## Al2ZnSiAs4 [I-42m], temperature: 300
Boltzmann equation in PET-MAD, on a structure that the potential relaxed and DFT didn't results
MLIP-BTE fraction of phonon thermal conductivity arising from intermode tunneling at 300 K: 0.29 %
4-phonon scattering normalised by total scattering for heat-transporting modes at 300 K (phonon Boltzmann equation, MLFF): 10.6 %
MFP below which phonons contribute 50% of κ_lat at 300 K (ML potential, BTE): 311.1 nm
lattice thermal conductivity along the a axis at 300 K from the Boltzmann transport equation with a machine learning interatomic potential: 32.98 W m⁻¹ K⁻¹
bb component of the lattice thermal conductivity tensor at 300 K (BTE with MLIP force constants): 32.98 W m⁻¹ K⁻¹
MLIP-based BTE lattice thermal conductivity along c at 300 K: 31.88 W m⁻¹ K⁻¹